Calculated properties

Q: What does r2SCAN give for Hf3Co2PtGe3 (Amm2, #38)?
A: The average volume per atom is 15.4 Å³ per atom.

Q: What does r2SCAN+rVV10 give for RuO2 (P42/mnm, #136)?
A: The density of electronic states g(E) within roughly 0.4 eV on either side of the Fermi level is 0.616 states/eV per atom.

Task: estimate the HSE06 result for TiTe(010) surface (Pnma, #62) (11.0 Å slab).
Answer: calculated energy gap 0.00 eV

Task: estimate the r2SCAN result for AgGaSTe (I212121).
Answer: formation energy per atom -0.46 eV/atom

Q: What does LDA give for a freestanding sheet of AlSCl (remark: doubtful)?
A: The ionisation energy is 7.67 eV.

Task: estimate the r2SCAN result for a neutral vacancy on the Ga sublattice (VGa) (next to 1 Ga and 1 Pd) in Sr3PdGa3 (P-1, #2) (28-atom simulation cell).
Answer: largest displacement of a host atom 0.468 Å

Q: What does HISS give for Ga6P5As(10-10) surface (P31m, #157) (17.4 Å slab)?
A: The ionisation energy is 5.88 eV.

Q: What does r2SCAN give for Z-phase TaCrN (P4/nmm, #129)?
A: The calculated energy gap is 0.00 eV.

Task: estimate the PET-OMat-S (machine-learned potential) result for YCu4P2 (P42/mnm).
Answer: elastic stiffness coefficient c44 58.41 GPa, polycrystalline Poisson's ratio ν (Hill average) 0.292, longitudinal wave velocity of the polycrystalline aggregate 5.458 km s⁻¹, transverse elastic wave velocity in the polycrystal 2.958 km s⁻¹ and Debye temperature from elastic constants 405.7 K

Q: What does r2SCAN give for CoAu2Ga2 (P3m1, #156)?
A: The calculated energy gap is 0.00 eV.

Task: estimate the SevenNet-0 (machine-learned potential) result for BeCu2I4 (I-42m).
Answer: average volume per atom 30.2 Å³ per atom

Task: estimate the revPBE0 result for Cu4Si2Te3Se3 (P1, #1).
Answer: calculated energy gap 1.88 eV

Task: estimate the r2SCAN+rVV10 result for a neutral vacancy on the Si sublattice (VSi) (site 2 of 2) in BaSr2Mn2Si4O14 (C2, #5) (vs. pure elements, 46 atoms/cell) (remark: doubtful: it includes the strain energy of another functional's geometry).
Answer: defect formation enthalpy ΔH_f 10.92 eV

Q: What does HSE06 give for Ni2CuIn2(10-10) surface (P-3m1, #164) (10.7 Å slab)?
A: The work function is 4.19 eV.

Task: estimate the r2SCAN result for an Ag dopant on a Cd site (AgCd) in Cd2Si2PAs3 (C2, #5) (1 in every 8 substituted).
Answer: cell parameter a 12.14 Å, cell parameter along the b axis 5.899 Å, c 5.855 Å, mean distance between the dopant and its 4 nearest neighbours 2.566 Å and per-atom volume change ΔV/V_0 -0.581 %

Task: estimate the PBEsol result for Ca4Bi4O8IBr3 (Cm).
Answer: crystal density 6.247 g/cm^3, mean distance to the closest neighbouring atom 2.470 Å, cell parameter a 11.28 Å, cell parameter along the b axis 11.17 Å, c 6.876 Å and β (conventional cell) 113.8 deg